Fe4Pd5 (I4/mmm) (j: 0.6, double counting: fixed, bands: r2scan, kelvin: 600) was studied in r2SCAN+DMFT at 600 K with J = 0.6 eV and a fixed double counting, paramagnetic, with an assumed rate for phonons, where its ρ (paramagnetic, DMFT, T = 600 K) equals 91 μΩ-cm and its paramagnetic-state thermoelectric power at 600 K from dynamical mean-field theory equals -5 μV K⁻¹.
ZrWO4 (I41/amd) was studied in r2SCAN+U, where its average volume per atom equals 10.6 Å³/atom.
Freon 31 (P21) was studied in rev-vdW-DF2, where its crystal density equals 1.70 g/cm^3 and its formation energy ΔE_cp relative to the most competing phases equals 226 meV/atom.
Within Boltzmann equation in r2SCAN+rVV10, Hf2GaN (P63/mmc) (remark: without scattering by electrons; metallic, and in good metals electrons carry most of the heat; the lattice part leaves out scattering by electrons, so may be too high) is found to have a r²SCAN Wiedemann-Franz electronic thermal conductivity κ_el at 300 K of 33.00 W m-1 K-1, a lattice thermal conductivity anisotropy ratio κ_max/κ_min at 300 K (BTE, r2SCAN) of 1.42, a minimum over directions of the lattice thermal conductivity κ_l at 300 K from r2SCAN Boltzmann transport of 10.22 W m-1 K-1 and an average κ_lat (r2SCAN+vdW, 300 K) of 13.1 W m-1 K-1.
Measurements on AlN (wurtzite, P63mc) find a thermal conductivity of 2.5 W/(cm K) (single crystal, 300 K) and a thermal conductivity of 180 W/(m K) (ceramic). aluminium nitride (P63mc) (temperature: 300, grain: 20) was studied in Boltzmann equation in PET-OMAD, on a structure that the potential relaxed and DFT didn't, where its wave-like tunneling fraction of κ_L at 300 K from the Boltzmann transport equation with a machine learning potential equals 0.05 %, its proportion of heat-carrying phonon scattering due to 4-phonon interactions at 300 K (Peierls-Boltzmann equation, machine-learning force field) equals 2.9 %, its thermal-conductivity-weighted median phonon mean free path at 300 K from the BTE with a machine-learning interatomic potential equals 286.1 nm, its a-axis lattice thermal conductivity at 300 K (BTE, machine-learned potential) equals 326.75 W m-1 K-1, its BTE-calculated LTC along the b axis at 300 K using a machine-learning force field (MLFF) equals 326.75 W m-1 K-1 and its lattice thermal conductivity κ_L in the c direction at 300 K from the phonon BTE with a machine learning interatomic potential equals 299.69 W m-1 K-1.
La3FeO6 (Cmc21) was studied in r2SCAN+U (remark: without LO-TO splitting), where its ω_max(Γ) equals 638 cm^-1.
Within r2SCAN+U, Ti2VO4 (Fdd2) (remark: without scattering by spins) is found to have a lattice thermal conductivity along the a axis at 300 K from the Boltzmann transport equation with r2SCAN+U of 9.66 W m-1 K-1, a lattice contribution to the thermal conductivity along b at 300 K (Peierls–Boltzmann equation, r2SCAN with a Hubbard U correction) of 8.41 W m-1 K-1, a phonon thermal conductivity in the c direction at 300 K from the BTE with r2SCAN+U force constants of 12.86 W m-1 K-1, a lattice thermal conductivity along the most conductive direction at 300 K (BTE, r2SCAN+U) of 12.86 W m-1 K-1 and an average lattice thermal conductivity of the isotopically pure crystal at 300 K (BTE, r2SCAN+U) of 10.37 W m-1 K-1.
Within r²SCAN, BaIn2Sb4 (Pmn21) is found to have an average volume per atom of 38.4 Å³/atom.